Computed values

With LAK, we obtain for ScBi2FeO6 in R-3 (remark: doubtful) an electron band mass of 1.90 m_0.
Calculations on Cu2NbVO6 in R3 (-4.5% uniaxial strain along [0001]) with PBEsol (remark: doubtful) yield an electron band mass of 2.18 m_0.
With PBEsol, we obtain for inverse spinel magnesium orthotitanate in Imma an electron band mass of 1.43 m_0.
Calculations on Bi2Sb2STe5 in R3m (uniaxial [11-20] strain of +1%) with LDA yield an electron band mass of 0.20 m_0.
With optB88-vdW, we obtain for HfO3 in Cmcm ((010) biaxial strain, ε = -1%) an electron band mass of 0.98 m_0.
With PBEsol, we obtain for K4Cu2AsSb in Amm2 (-1% uniaxial strain along [100]) an electron band mass of 0.36 m_0.
With HSE06+D3, we obtain for C14H12N2Se4 in P-1 (P = 2 GPa) an electron band mass of 0.90 m_0.
With rVV10, we obtain for C2N4O4S3 in C2/c ((001) in-plane biaxial strain of -3%, no out-of-plane cell relaxation) an electron band mass of 2.48 m_0.
With r2SCAN, we obtain for HfTiMo2O10 in P-1 an electron band mass of 1.17 m_0.
With r2SCAN, we obtain for HfZrPt2AlBi in I-4 (uniaxial [001] strain of -1%) an electron band mass of 0.69 m_0.
With rev-vdW-DF2, we obtain for C2H6Cl5SeTa in Cmc2_1 (P = 0.5 GPa) (remark: doubtful) an electron band mass of 4.47 m_0.
With PBEsol, we obtain for SiGe5N8 in Pm an electron band mass of 0.28 m_0.
Calculations on UCd2O5 in C2/c ((001) biaxial strain, ε = +1%) with HISS+SOC (remark: doubtful) yield an electron band mass of 7.61 m_0.
With r2SCAN+D3(BJ)-ATM, we obtain for C4H2N4S4 in C2/c an electron band mass of 3.10 m_0.
Calculations on Al2TaPO8 in Cmmm (at 6 GPa) with r2SCAN (remark: doubtful) yield an electron band mass of 0.98 m_0.
With optB86b-vdW, we obtain for Pb4AtI7 in Cm an electron band mass of 0.31 m_0.
With r2SCAN+D3(BJ)-ATM, we obtain for SnPt2S3Se3 in P3m1 ((0001) biaxial strain, ε = -0.8%) an electron band mass of 0.50 m_0.
With r2SCAN, we obtain for K3AlP2 in C2/c an electron band mass of 0.35 m_0.
With r2SCAN, we obtain for In3Al3As4Sb2 in Cm an electron band mass of 0.07 m_0.
With optB88-vdW, we obtain for Sn6H16O4P2 in P-1 ((100) biaxial strain, ε = +1.5%) an electron band mass of 0.57 m_0.
Calculations on methyl cyanide in P2_1/c with r2SCAN+D3(BJ) yield an electron band mass of 2.07 m_0.
With PBEsol, we obtain for MgCd2Hg2Te5 in Imm2 ((001) biaxial strain, ε = +1.5%) (remark: doubtful: the gap is so narrow that the bands may be inverted) an electron band mass of 0.03 m_0.
Calculations on Ag3GeF7 in R3m (uniaxial [11-20] strain of -3%) with PBEsol yield an electron band mass of 0.45 m_0.
With PBEsol, we obtain for LiSc2BiO6 in R3 (-2.25% biaxial strain in the (0001) plane, other dimensions held) an electron band mass of 0.71 m_0.
With mBJ, we obtain for tantalum(V) oxide in Pbam (uniaxial [100] strain of -1%) an electron band mass of 0.83 m_0.
Calculations on LiNaPb2Cl6 in R3 with MS1 yield an electron band mass of 1.39 m_0.
As measured, unstrained SnO2 (P42/mnm) has an electron mass of 0.3 m_e (density-of-states). With TASK, we obtain for cassiterite (stannic oxide) ((100) biaxial strain, ε = -1.5%) an electron band mass of 0.27 m_0.
With HSE06, we obtain for Cs2SiAsP in Ima2 an electron band mass of 0.52 m_0.
With SCAN, we obtain for ScBiO4 in Cmmm an electron band mass of 0.24 m_0.
With PBEsol, we obtain for K2HgGeSe4 in I-42m an electron band mass of 0.41 m_0.
With r2SCAN, we obtain for In4SiS4 in Cc (remark: doubtful) an electron band mass of 0.24 m_0.
With r2SCAN, we obtain for Sr3AsClBr2 in P4/mmm (-0.5% biaxial strain in the (001) plane) an electron band mass of 0.40 m_0.